DFT results

BaBi2O6 [P-31m, trigonal], electrons by HSE06+SOC -> Seebeck coefficient at 600 K and a carrier concentration of 1e+18 cm⁻³ -487 μV K⁻¹, Seebeck coefficient at 600 K and a carrier concentration of 1e+19 cm⁻³ -292 μV K⁻¹, Seebeck coefficient at 600 K and a carrier concentration of 1e+20 cm⁻³ -122 μV K⁻¹
Bi3InS6 [R3m, rhombohedral], holes by HSE06+SOC -> Seebeck coefficient at 600 K and a carrier concentration of 1e+18 cm⁻³ 554 μV K⁻¹, Seebeck coefficient at 600 K and a carrier concentration of 1e+19 cm⁻³ 358 μV K⁻¹, Seebeck coefficient at 600 K and a carrier concentration of 1e+20 cm⁻³ 178 μV K⁻¹, Seebeck coefficient at 600 K and a carrier concentration of 1e+21 cm⁻³ 103 μV K⁻¹
AgCdInS3 [Cm, monoclinic], electrons by r²SCAN+SOC (remark: The undoped crystal's own electrons and holes change the coefficient by 10 μV/K or more up to 10¹⁸ per cm³ at 900 K, and the second set's often at heavier doping and lower temperature too. Those values hang on the gap, and on giving electrons and holes the same relaxation time. r2SCAN usually makes a gap too narrow. HSE06 gives these bands a gap of 1.25 eV) -> Seebeck coefficient at 600 K and a carrier concentration of 1e+18 cm⁻³ -334 μV K⁻¹, Seebeck coefficient at 600 K and a carrier concentration of 1e+19 cm⁻³ -159 μV K⁻¹, Seebeck coefficient at 600 K and a carrier concentration of 1e+20 cm⁻³ -53 μV K⁻¹
Cu2HgSiTe2S2 [C2, monoclinic], electrons by HSE06+SOC -> Seebeck coefficient at 600 K and a carrier concentration of 1e+18 cm⁻³ -381 μV K⁻¹, Seebeck coefficient at 600 K and a carrier concentration of 1e+19 cm⁻³ -211 μV K⁻¹, Seebeck coefficient at 600 K and a carrier concentration of 1e+20 cm⁻³ -117 μV K⁻¹
AgBiMo2O8 [I-4m2, tetragonal], electrons by HSE06+SOC -> Seebeck coefficient at 600 K and a carrier concentration of 1e+18 cm⁻³ -709 μV K⁻¹, Seebeck coefficient at 600 K and a carrier concentration of 1e+19 cm⁻³ -511 μV K⁻¹, Seebeck coefficient at 600 K and a carrier concentration of 1e+20 cm⁻³ -315 μV K⁻¹, Seebeck coefficient at 600 K and a carrier concentration of 1e+21 cm⁻³ -134 μV K⁻¹
Ca2ZnF6 [P21/c, monoclinic], electrons by r²SCAN+SOC -> Seebeck coefficient at 600 K and a carrier concentration of 1e+18 cm⁻³ -514 μV K⁻¹, Seebeck coefficient at 600 K and a carrier concentration of 1e+19 cm⁻³ -318 μV K⁻¹, Seebeck coefficient at 600 K and a carrier concentration of 1e+20 cm⁻³ -139 μV K⁻¹
MgCuAs [P4/nmm, tetragonal], electrons by HSE06+SOC -> Seebeck coefficient at 600 K and a carrier concentration of 1e+18 cm⁻³ 76 μV K⁻¹, Seebeck coefficient at 600 K and a carrier concentration of 1e+19 cm⁻³ -119 μV K⁻¹, Seebeck coefficient at 600 K and a carrier concentration of 1e+20 cm⁻³ -155 μV K⁻¹, Seebeck coefficient at 600 K and a carrier concentration of 1e+21 cm⁻³ -55 μV K⁻¹
Ag6SbAsS6 [R3, rhombohedral], electrons by r²SCAN+SOC -> Seebeck coefficient at 600 K and a carrier concentration of 1e+18 cm⁻³ -599 μV K⁻¹, Seebeck coefficient at 600 K and a carrier concentration of 1e+19 cm⁻³ -402 μV K⁻¹, Seebeck coefficient at 600 K and a carrier concentration of 1e+20 cm⁻³ -217 μV K⁻¹, Seebeck coefficient at 600 K and a carrier concentration of 1e+21 cm⁻³ -80 μV K⁻¹
Tm2O2(CN2) [P-3m1, trigonal], holes by HSE06 -> Seebeck coefficient at 600 K and a carrier concentration of 1e+18 cm⁻³ 780 μV K⁻¹, Seebeck coefficient at 600 K and a carrier concentration of 1e+19 cm⁻³ 582 μV K⁻¹, Seebeck coefficient at 600 K and a carrier concentration of 1e+20 cm⁻³ 384 μV K⁻¹, Seebeck coefficient at 600 K and a carrier concentration of 1e+21 cm⁻³ 187 μV K⁻¹
C14H16N2O8Zn [P-1, triclinic], holes by r²SCAN+SOC -> Seebeck coefficient at 600 K and a carrier concentration of 1e+18 cm⁻³ 720 μV K⁻¹, Seebeck coefficient at 600 K and a carrier concentration of 1e+19 cm⁻³ 521 μV K⁻¹, Seebeck coefficient at 600 K and a carrier concentration of 1e+20 cm⁻³ 323 μV K⁻¹, Seebeck coefficient at 600 K and a carrier concentration of 1e+21 cm⁻³ 125 μV K⁻¹
Pb3ZrTi2O9 [Cm], electrons by HSE06+SOC -> Seebeck coefficient at 600 K and a carrier concentration of 1e+18 cm⁻³ -671 μV K⁻¹, Seebeck coefficient at 600 K and a carrier concentration of 1e+19 cm⁻³ -473 μV K⁻¹, Seebeck coefficient at 600 K and a carrier concentration of 1e+20 cm⁻³ -282 μV K⁻¹, Seebeck coefficient at 600 K and a carrier concentration of 1e+21 cm⁻³ -110 μV K⁻¹
SrBeF4 [P21/c, monoclinic], electrons by HSE06+SOC -> Seebeck coefficient at 600 K and a carrier concentration of 1e+18 cm⁻³ -504 μV K⁻¹, Seebeck coefficient at 600 K and a carrier concentration of 1e+19 cm⁻³ -308 μV K⁻¹, Seebeck coefficient at 600 K and a carrier concentration of 1e+20 cm⁻³ -131 μV K⁻¹
laurite (RuS2), electrons by HSE06+SOC -> Seebeck coefficient at 600 K and a carrier concentration of 1e+18 cm⁻³ -460 μV K⁻¹, Seebeck coefficient at 600 K and a carrier concentration of 1e+19 cm⁻³ -266 μV K⁻¹, Seebeck coefficient at 600 K and a carrier concentration of 1e+20 cm⁻³ -102 μV K⁻¹
Au2SnF8 [P-1, triclinic], holes by HSE06+SOC (remark: The holes are so heavy that they may hop rather than move in bands, which the calculation assumes) -> Seebeck coefficient at 600 K and a carrier concentration of 1e+18 cm⁻³ 813 μV K⁻¹, Seebeck coefficient at 600 K and a carrier concentration of 1e+19 cm⁻³ 614 μV K⁻¹, Seebeck coefficient at 600 K and a carrier concentration of 1e+20 cm⁻³ 415 μV K⁻¹, Seebeck coefficient at 600 K and a carrier concentration of 1e+21 cm⁻³ 213 μV K⁻¹
SrTiO3 [Imma, orthorhombic], electrons by r²SCAN+SOC -> Seebeck coefficient at 600 K and a carrier concentration of 1e+18 cm⁻³ -712 μV K⁻¹, Seebeck coefficient at 600 K and a carrier concentration of 1e+19 cm⁻³ -514 μV K⁻¹, Seebeck coefficient at 600 K and a carrier concentration of 1e+20 cm⁻³ -318 μV K⁻¹, Seebeck coefficient at 600 K and a carrier concentration of 1e+21 cm⁻³ -140 μV K⁻¹
cubic Ba2BiSbO6, electrons by HSE06+SOC -> Seebeck coefficient at 600 K and a carrier concentration of 1e+18 cm⁻³ -580 μV K⁻¹, Seebeck coefficient at 600 K and a carrier concentration of 1e+19 cm⁻³ -382 μV K⁻¹, Seebeck coefficient at 600 K and a carrier concentration of 1e+20 cm⁻³ -197 μV K⁻¹, Seebeck coefficient at 600 K and a carrier concentration of 1e+21 cm⁻³ -68 μV K⁻¹
tetragonal BaCu2S2, electrons by r²SCAN+SOC (remark: The undoped crystal's own electrons and holes change the coefficient by 10 μV/K or more up to 10¹⁹ per cm³ at 900 K, and the second set's often at heavier doping and lower temperature too. Those values hang on the gap, and on giving electrons and holes the same relaxation time. r2SCAN usually makes a gap too narrow. HSE06 gives these bands a gap of 1.45 eV) -> Seebeck coefficient at 600 K and a carrier concentration of 1e+18 cm⁻³ -504 μV K⁻¹, Seebeck coefficient at 600 K and a carrier concentration of 1e+19 cm⁻³ -315 μV K⁻¹, Seebeck coefficient at 600 K and a carrier concentration of 1e+20 cm⁻³ -145 μV K⁻¹
Rb2GeSe3 [C2/m, monoclinic], electrons by HSE06+SOC -> Seebeck coefficient at 600 K and a carrier concentration of 1e+18 cm⁻³ -596 μV K⁻¹, Seebeck coefficient at 600 K and a carrier concentration of 1e+19 cm⁻³ -398 μV K⁻¹, Seebeck coefficient at 600 K and a carrier concentration of 1e+20 cm⁻³ -210 μV K⁻¹, Seebeck coefficient at 600 K and a carrier concentration of 1e+21 cm⁻³ -64 μV K⁻¹
LiCdBO3 [P-6], holes by HSE06+SOC -> Seebeck coefficient at 600 K and a carrier concentration of 1e+18 cm⁻³ 668 μV K⁻¹, Seebeck coefficient at 600 K and a carrier concentration of 1e+19 cm⁻³ 470 μV K⁻¹, Seebeck coefficient at 600 K and a carrier concentration of 1e+20 cm⁻³ 274 μV K⁻¹, Seebeck coefficient at 600 K and a carrier concentration of 1e+21 cm⁻³ 96 μV K⁻¹
pyrochlore Y2Ti2O7 [Fd-3m], holes by r²SCAN+SOC -> Seebeck coefficient at 600 K and a carrier concentration of 1e+18 cm⁻³ 780 μV K⁻¹, Seebeck coefficient at 600 K and a carrier concentration of 1e+19 cm⁻³ 582 μV K⁻¹, Seebeck coefficient at 600 K and a carrier concentration of 1e+20 cm⁻³ 384 μV K⁻¹, Seebeck coefficient at 600 K and a carrier concentration of 1e+21 cm⁻³ 188 μV K⁻¹
MgZnGe2O6 [C2/c], holes by r²SCAN+SOC -> Seebeck coefficient at 600 K and a carrier concentration of 1e+18 cm⁻³ 837 μV K⁻¹, Seebeck coefficient at 600 K and a carrier concentration of 1e+19 cm⁻³ 639 μV K⁻¹, Seebeck coefficient at 600 K and a carrier concentration of 1e+20 cm⁻³ 440 μV K⁻¹, Seebeck coefficient at 600 K and a carrier concentration of 1e+21 cm⁻³ 243 μV K⁻¹
BaMgS2 [Pmmn, orthorhombic], electrons by HSE06+SOC -> Seebeck coefficient at 600 K and a carrier concentration of 1e+18 cm⁻³ -496 μV K⁻¹, Seebeck coefficient at 600 K and a carrier concentration of 1e+19 cm⁻³ -300 μV K⁻¹, Seebeck coefficient at 600 K and a carrier concentration of 1e+20 cm⁻³ -125 μV K⁻¹
Li5NbO5 [C2/c, monoclinic], electrons by r²SCAN+SOC -> Seebeck coefficient at 600 K and a carrier concentration of 1e+18 cm⁻³ -605 μV K⁻¹, Seebeck coefficient at 600 K and a carrier concentration of 1e+19 cm⁻³ -408 μV K⁻¹, Seebeck coefficient at 600 K and a carrier concentration of 1e+20 cm⁻³ -223 μV K⁻¹, Seebeck coefficient at 600 K and a carrier concentration of 1e+21 cm⁻³ -102 μV K⁻¹
La2Mo2O9 [P1], holes by r²SCAN+SOC -> Seebeck coefficient at 600 K and a carrier concentration of 1e+18 cm⁻³ 728 μV K⁻¹, Seebeck coefficient at 600 K and a carrier concentration of 1e+19 cm⁻³ 530 μV K⁻¹, Seebeck coefficient at 600 K and a carrier concentration of 1e+20 cm⁻³ 331 μV K⁻¹, Seebeck coefficient at 600 K and a carrier concentration of 1e+21 cm⁻³ 128 μV K⁻¹